First-principles data

* trigonal Co6NiCu3 (P3m1): EAM (force field) bulk modulus 156 GPa
* orthorhombic TiSiC2 (Pmc2_1), vanadium-for-titanium substitution, substituted fraction x = 1/8: r2SCAN+rVV10 substitution energy 1.26 eV